Computed values

ScHf(11-20) surface (No. 187); r²SCAN; surface energy 1.63 J/m2
Cd4ZnBe3S8(230) surface (No. 7); r2SCAN+rVV10; surface energy 0.63 J/m2